interstitial C at the metastable form of the Σ5 (310)[001] symmetric tilt grain boundary in θ-CuAl2 (solute coverage of one atom per 0.91 nm²) was studied in GGA-PBEsol (remark: not checked against measurements; a lower structure may exist), where its Rice-Wang change in work of separation per solute atom, solute at its most stable site on either fracture surface (negative if embrittling) equals 0.04 eV. Within rev-vdW-DF2//r2SCAN+rVV10, the etch step *HfF5 + HCl(g) → *HfF5-Cl + H (on 1 F) (HCl splitting its H-Cl bond) on fluorinated monoclinic HfO2(-111), with 18.3 F per nm² (1.31 nm² cell) (remark: not checked against measurements; other bonds change too; the product isn't quite the equation's; the surface is metastable, as it has a lower form) is found to have an E(product) − E(separated reactants) of 0.07 eV. The recoil ejection of OH from the surface of hydroxylated α-Al2O3(0001), with 15.3 bridging OH per nm² (T = 0 K, supercell area 1.37 nm², one trajectory following a 8.56 eV outward normal recoil of the whole OH species, with its O atom 0.86 Å deeper than the topmost atom and 2 O–Al bonds to the surface) was studied in r2SCAN molecular dynamics (remark: the fragment may still share charge with the slab where its flight was stopped), where its maximum attractive force on the departing OH equals 2.86 eV/Å, its OH rise at max. force equals 0.63 Å, its θ of ejected OH (from the normal, on clearing the surface) equals 13 deg, its lateral KE of the ejected OH as it comes clear equals 0.11 eV, its rotation-vibration kinetic energy of the OH fragment as it breaks free of the surface equals 0.05 eV and its instantaneous kinetic energy of the substrate atoms as the OH breaks clear equals 0.84 eV. An inhibitor layer of p-toluidine (bound by toluidine + OH* → C7H8N* + H2O) on a-SiO2 with an OH site density of 4.1 sites/nm² (1.45 nm² slab cell, inhibitor loading 0.7 molecules/nm²) was studied in r2SCAN+rVV10 (remark: one patch of a glass that a learned potential made; the slab has a lower form; this layer may not form), where its fraction of the surface shadowed by the molecules' van der Waals spheres equals 0.26, its diameter of the largest gap in the layer equals 8.4 Å and its average layer height above the surface, taken at the molecules' uppermost atoms equals 2.1 Å. The band of the symmetric Si-H stretch of SiH2 bonded to Cl and Si (one mode per cell) at the reacting site after the step SiH2Cl2(g) → SiH2Cl* + Cl* (at two bonded surface atoms (bare Si and bare Si)) on otherwise H-terminated Si(110) (cell area 1.3 nm²) was studied in rev-vdW-DF2 (remark: not checked against measurements; the product may have lower forms), where its per-cell infrared absorption intensity for light polarized normal to the surface equals 1.4 km/mol. wurtzite AlN with B on 4.17% of the cation sites (stress-free, one quasi-random Al46B2N48 cell) was studied in r2SCAN+rVV10, where its ECN(Al) equals 4.0, its mean bond length at Al sites equals 1.886 Å, its ECN(B) equals 4.0, its mean bond length at B sites equals 1.666 Å, its ECN(N) equals 3.9 and its mean bond length at N sites equals 1.870 Å. Within r2SCAN + T-matrix and Boltzmann transport, P in an interstitial position (P_i) in Mg1 O1 (q = +3, without phonon-carrier scattering) (remark: this method missed its lab check on dopants that give free carriers; the defect's scattering is probably a little low) is found to have a defect density required to reduce the lattice thermal conductivity by 10% at 300 K of 1.1e+19 per cm³ and a defect density required to reduce the lattice thermal conductivity by 50% at 300 K of 1.4e+20 per cm³. The reaction N-H* + SiH2Cl2 → N-SiHCl2* + H2 (first ligand exchange) on β-Si3N4(0001) with NH2 at 6.0 × 10¹⁴ cm⁻² and NH at 6.0 × 10¹⁴ cm⁻² (1.50 nm² supercell) was studied in rev-vdW-DF2//r2SCAN+rVV10 (remark: not checked against measurements), where its E_ads before reaction (negative = bound) equals -0.50 eV. An O atom (bonded to 1 In and 2 Ga; 3.62 Å from the defect) at an O vacancy holding one H (charge +1; as H on metal; the missing O was bonded to 1 In and 2 Ga; nearest metals Ga at 1.8 Å, In at 2.0 Å, Ga at 2.7 Å, Ga at 3.0 Å and In at 3.2 Å) in indium gallium oxide (amorphous, 1 In per 1 Ga) was studied in r²SCAN (remark: such values missed their lab check; a learned potential made the glass), where its C_Q(¹⁷O) equals 5.24 MHz and its EFG asymmetry parameter η equals 0.26. Within scalar-relativistic r2SCAN, an isolated pair of neutral Zn and Tl atoms (lowest electronic state found, spin-unrestricted) is found to have a ⟨S²⟩ at 2.4 Å of 0.76 and a ⟨S²⟩ at 2.6 Å of 0.76. An O atom (bonded to 1 In, 1 Ga and 1 Zn; 3.21 Å from the defect) at an O vacancy holding two H (charge 0; as two H on metals; the missing O was bonded to 2 In and 1 Zn; nearest metals In at 2.1 Å, In at 2.5 Å, Zn at 2.5 Å, Zn at 2.6 Å and Zn at 3.7 Å) in reduced-density amorphous InGaZnO4 (ρ = 4.75 g cm⁻³) was studied in LAK on r2SCAN geometries (remark: such values missed their lab check; a learned potential made the glass), where its C_Q(¹⁷O) equals 5.22 MHz. An H atom (neighbours Ga at 1.71 Å (which has 3 O), Ga at 1.74 Å (4 O); nearest O at 2.50 and 2.58 Å) at an O vacancy holding one H (charge 0; as H on metal; the missing O was bonded to 3 Ga; nearest metals Ga at 1.8 Å, Ga at 1.8 Å, Ga at 1.9 Å, Ga at 3.1 Å and Ga at 3.7 Å) in amorphous Ga2O3 was studied in LAK on r2SCAN geometries (remark: not checked against measurements; a learned potential made the glass; this form is never the stable one in HSE06), where its ¹H isotropic hyperfine coupling constant equals -1.5 MHz, its principal ¹H hyperfine coupling constant of least magnitude equals 0.9 MHz, its principal ¹H hyperfine coupling constant of intermediate magnitude equals -2.5 MHz and its largest-magnitude principal value of the ¹H hyperfine tensor equals -2.9 MHz. Within transition-state theory on rev-vdW-DF2//r2SCAN+rVV10, the reaction [C4H9S]* + ZrCl4 → Cl* + [C4H9S]ZrCl3 at a full inhibitor layer of butanethiol (bound by BuSH → C4H9S* + ½ H2; 5.6 per nm²) on bare TiN(100) (1.78 nm² cell, gas at 10 Pa) (remark: not checked against measurements; from a constrained structure, not a true saddle; the reference layer relaxed to a lower form; the top may be a constrained point on the way into the layer; with estimated vibrations) is found to have an Arrhenius parameter Ea for the rate constant from the adsorbed state at 250 °C of 2.93 eV, a log10(k/s⁻¹) from the adsorbed state at 250 °C of -16.1 and a log10 of the fraction of impinging molecules that react at 250 °C of -30.7. gaseous SFCl⁻ (doublet, anion of: chlorofluorosulfur) was studied in ωB97X-D3(BJ), where its ω_harm (mode 1 of 3, numbered by increasing wavenumber) equals 100 cm-1, its ω_harm (mode 2 of 3, numbered by increasing wavenumber) equals 224 cm-1 and its ω_harm (mode 3 of 3, numbered by increasing wavenumber) equals 528 cm-1. a two-atom system of uncharged I and Os in free space (lowest state found, impact parameter b = 0, vs. Ecm) was studied in scalar-relativistic ωB97M-V (remark: not checked against measurements; lacks spin-orbit coupling, which matters here), where its r_min(E = 1 eV) equals 2.004 Å, its r_min(E = 3 eV) equals 1.920 Å, its r_min(E = 10 eV) equals 1.757 Å, its r_min(E = 30 eV) equals 1.544 Å and its r_min(E = 100 eV) equals 1.272 Å. An In atom (bonded to 5 O at 2.07 to 2.20 Å) in amorphous InGaZnO_x (In/Ga/Zn molar ratio 4/2/3) (no defects, quench #2) was studied in r2SCAN with semicore states (remark: such values missed their lab check, which had only other elements; a learned potential made the glass), where its nuclear quadrupole interaction constant C_Q(¹¹⁵In) equals -188 MHz. adsorbed N(CH3)3 on Al/Sc-terminated Al3Sc(111) was studied in r2SCAN+rVV10//rev-vdW-DF2 (remark: the same calculation in rev-vdW-DF2 missed its lab check), where its energy of adsorption (negative = exothermic) equals -1.10 eV and its formation energy w.r.t. CH4(g) + NH3(g) + H2(g) equals 1.86 eV. Within HSE06, Al1 C3 Y3 (Pmma) (at the r2SCAN equilibrium geometry, lattice constants ordered b < a < c) (remark: without dispersion, so weakly bound layers or chains may lie too far apart) is found to have an average carrier speed at the Fermi level of 6.18 ×10⁵ m/s. Within PBE0-D3(BJ)//ωB97X-D3(BJ), the gas-phase dissociative ionization e⁻ + Nb(OEt)4 → Nb(OEt)3⁺ + OEt + 2 e⁻ (remark: not checked against measurements; a structure keeps a stray imaginary mode) is found to have a thermochemical reaction threshold ΔE(0 K) of 9.22 eV. An ordered monolayer of the phosphonic acid C10H6F17O3P (R-PO(OH)2 → RPO3* + H2, R = 1H,1H,2H,2H-perfluorodecyl) on bare (110)-oriented molybdenum surface (2.86 molecules per square nanometre, with 1 in the computational cell) was studied in r2SCAN+rVV10 on rev-vdW-DF2 geometries (remark: not checked against measurements), where its reaction energy per molecule relative to the uncoated surface and gas-phase molecules (negative = favorable) equals -4.25 eV and its φ (uncoated substrate) equals 4.76 eV. Re2 Y1 (P63/mmc) (after r2SCAN structural relaxation) was studied in LAK + Boltzmann transport with a constant relaxation time (remark: the same calculation in r2SCAN missed its lab check on Hall coefficients for a constant mean free path; the mean Hall coefficient's sign depends on the scattering that is assumed), where its ordinary Hall coefficient R0 at 295 K in a weak field parallel to a (negative for electron-like carriers) equals -0.499 ×10⁻¹⁰ m³/C, its ordinary weak-field Hall coefficient at 295 K with the field along the c axis (negative for electron-like carriers) equals 6.54 ×10⁻¹⁰ m³/C and its ordinary ⟨RH⟩ (295 K, B → 0, orientation average) equals 1.85 ×10⁻¹⁰ m³/C. Within RPBE, O2 on H-covered Ru(0001) (θ_H = 1 ML, fcc hollows) (adsorbed without dissociation, 0.99/nm²) (remark: at best metastable, as a reacted form is lower in r2SCAN+rVV10; a bond of the surface opens) is found to have a shortest O-Ru bond length between adsorbate and surface of 2.05 Å. Within r2SCAN+rVV10, one H2 molecule in amorphous H12Si108 (a-Si:H, 10 at.% H) (guest stationary in the most stable position of one cell, its centre 2.7 Å from the nearest atom of the empty glass, nearest guest–host pair H–H at 2.37 Å) (remark: a learned potential made the glass) is found to have a guest harm. vib. freq. (highest, glass fixed) of 4310 cm-1, a 2nd highest harmonic vibrational wavenumber of the guest in the rigid glass of 240 cm-1 and a 3rd highest harmonic vibrational wavenumber of the guest in the rigid glass of 160 cm-1. Within scalar-relativistic ωB97M-V, a two-atom system of uncharged Ga and Tc in free space (for the lowest-energy unrestricted determinant found) (remark: unlike r2SCAN's) is found to have an excess of α over β electrons at an interatomic distance of 0.3 Å of 0.00, an excess of α over β electrons at an interatomic distance of 0.45 Å of 0.00, an excess of α over β electrons at an interatomic distance of 1.3 Å of 0.00, an excess of α over β electrons at an interatomic distance of 1.5 Å of 2 and an excess of α over β electrons at an interatomic distance of 1.6 Å of 2.